compound & space group & system & method & remark & result \\
\hline
ordered Mg$_{0.5}$Hg$_{0.5}$Te & P$\bar{4}$m2 & biaxially strained by -0.5% in the (001) plane & PET-OMat-S+D3(BJ) (machine-learned potential) & - & lowest q = 0 optical phonon frequency ν$_{opt}$ (minus sign if imaginary) 22.92 cm⁻¹ \\
Ta$_2$Nb$_3$W & R$\bar{3}$m & - & HSE06 & - & theoretical bandgap 0.00 eV \\
Cu$_4$Zn$_2$Si$_2$Se$_5$S$_3$ & P1 & strained +4.5% in shear between [001] and [100] & CHGNet 0.3.0 (machine-learned potential) & - & strain energy per atom 1.120 meV/atom; tangential stress 0.363 GPa \\
YGa$_2$Ge$_2$ & I4/mmm & - & PET-OMAD-S (machine-learned potential) & - & formation energy per atom -0.27 eV atom⁻¹ \\
ZrRuIr$_6$ & P4/mmm & - & HSE06 & - & formation energy per atom -0.39 eV atom⁻¹ \\
PbSc$_2$HfO$_6$ & R3 & - & vdW-DF3-opt2 & - & theoretical minimum vertical band gap 3.144 eV \\
SrSn$_2$Se$_3$ & P$\bar{3}$m1 & - & PET-OMAD-S (machine-learned potential) & without LO-TO splitting & highest Γ-point phonon frequency 164 cm⁻¹ \\
LiNbO3-type MgTiO3 & R3c & - & PBEsol & - & CBM effective mass 1.81 mₑ \\
BaAgI3 & C2/m & - & PBEsol & - & hole effective mass (harmonic mean over directions) 0.574 mₑ; isotropic shear modulus μ (Hill approximation) 7.72 GPa; Young's modulus (Voigt–Reuss–Hill average) 20.54 GPa; ν$_{VRH}$ 0.330; longitudinal wave velocity of the polycrystalline aggregate 2.391 km/s; v$_t$ (polycrystal) 1.204 km/s \\
WMoGeSi$_3$ & P4/mmm & - & MS2 & - & formation energy per atom -0.25 eV atom⁻¹ \\
CuIn & P6/mmm & - & r²SCAN & - & unit-cell edge length a 5.311 Å; cell parameter along the c axis 4.507 Å; ρ 8.071 g/cm3; average nearest-neighbor distance ⟨d$_{NN}$⟩ 2.679 Å \\
MgZrIrIn & F$\bar{4}$3m & ε = +3% along [110], all other strain components zero & PBEsol & without LO-TO splitting & highest Γ-point phonon frequency 294 cm⁻¹ \\
2H-NbS$_2$ & - & - & rVV10 & - & average volume per atom 19.7 Å³ per atom \\
NbV$_2$Rh$_3$ & P4/mmm & - & PBEsol & - & lowest q = 0 optical phonon frequency ν$_{opt}$ (minus sign if imaginary) 90.27 cm⁻¹ \\
Cu2MgSiTe4 & I-4 & - & PBEsol & - & lowest q = 0 optical phonon frequency ν$_{opt}$ (minus sign if imaginary) 49.45 cm⁻¹ \\
Mg$_2$Sc$_2$N$_2$SO & I4/mmm & - & PBEsol & - & theoretical bandgap 0.81 eV \\
Zr$_2$AuAg & P4/mmm & - & PBEsol & - & formation energy per atom -0.30 eV atom⁻¹ \\
MoIr$_2$Si$_2$ & P$\bar{3}$m1 & - & r²SCAN & - & ρ 12.11 g/cm3; average nearest-neighbor distance ⟨d$_{NN}$⟩ 2.449 Å; unit-cell edge length a 4.085 Å; cell parameter along the c axis 5.090 Å; average distance from the Mo site to its 6 nearest neighbors 2.588 Å \\
Rh4Sn3Pb5 & P-43m & - & r²SCAN+rVV10+SOC & - & average volume per atom 22.7 Å³ per atom \\
TiSnS$_4$ & P3m1 & - & HLE16 & - & theoretical bandgap 0.62 eV \\
PbGe$_2$ & I4$_1$/amd & - & vdW-DF-C09 & - & DOS near E$_F$ (about ±0.2 eV) 0.175 states/eV per atom \\
SnPbSi & P$\bar{3}$m1 & in the SnGeSi lattice & AM05 & - & DOS near E$_F$ (about ±0.2 eV) 0.391 states/eV per atom \\
HfSi$_2$GeO$_8$ & Cmm2 & - & PBEsol & - & lowest q = 0 optical phonon frequency ν$_{opt}$ (minus sign if imaginary) 50.15 cm⁻¹; average electronic part of the relative permittivity 4.231; polarization-averaged long-wavelength refractive index 2.057 \\
In$_2$SnBr$_2$I$_2$ & C2/m & - & r²SCAN & - & CBM effective mass 0.58 mₑ \\